First-principles data

Task: estimate the hybrid DFT (HSE06) result for Mn substituting for Al (site 1 of 2) in InGa3Al2N6 in Cm (16.7% Mn).
Answer: theoretical ε(lowest unoccupied) − ε(highest occupied) 1.592 eV, M_tot per cell 4 μ_B and largest local spin magnetic moment μ_spin 3.345 μ_B

Q: What does DFT (PBE) give for NbVO5 in P2/m?
A: The electron effective mass is 1.19 m₀.

Q: What does DFT (PBEsol) give for a neutral Al vacancy in GaAl2As3 in Imm2 (30-atom cell, from the pure elements)?
A: The formation enthalpy is 3.92 eV.

Task: estimate the DFT (PBE) result for ilmenite-type MnNiO3 (remark: not the ground state).
Answer: lattice parameter a 4.959 Å and lattice parameter c 13.66 Å
When it is measured, a = 4.905 Å (ilmenite, 298 K).

Q: What does RPBE give for Fe(Mo) in ordered Hf0.5Zr0.5W0.5Mo1.5 in R3m, No. 160 (site fraction 1/12) (remark: doubtful: it includes the strain energy of another functional's geometry)?
A: The energy of substitution is 0.33 eV.

Task: estimate the rev-vdW-DF2 result for 2H-tungsten ditelluride.
Answer: lattice parameter a 3.550 Å, lattice parameter c 14.12 Å, crystallographic density Dx 9.462 g/cm3, mean nearest-neighbour (NN) spacing 2.743 Å and average bond length from Te to its 3 closest atoms 2.743 Å
In experiments on WTe2 (orthorhombic, Pmn21), the density is 9.43 g/cm³ (298 K).

Task: estimate the SCAN result for RuC2 in Pmmn, No. 59.
Answer: electronic DOS in a window of about ±0.4 eV centered on the Fermi energy 0.547 states/eV per atom

Q: What does DFT (PBE) give for Zr(Hf)× in ordered Hf0.5Zr0.25Ti0.25O2 in I-42m, No. 121 (calculated in a cell of 24 atoms)?
A: The mean radial displacement of the defect's first coordination shell (positive outward) is 0.014 Å and the maximum host-atom displacement is 0.015 Å.

Q: What does EAM (force field) give for the (001) surface of MoSi2-type FeAl2 in I4/mmm (12.7 Å film)?
A: The surface formation energy is 1.11 J m-2.

Q: What does DFT-LDA give for a 2D form of CdI2-type hafnium disulfide (2L)?
A: The electron effective mass is 0.41 m₀.

Q: What does DFT-LDA give for a (11-20)-oriented ordered Sn0.5Ge0.25Si0.25 surface in P3m1, No. 156 (6.4 Å slab, dangling bonds saturated with H)?
A: The ionization potential is 5.04 eV.

Q: What does DFT-LDA give for a (100)-oriented epsilon-Cu3Sn surface in Pmmn, No. 59 (t_film = 4.3 Å) (remark: doubtful: it includes the strain energy of another functional's geometry)?
A: The surface formation energy is 1.54 J m-2.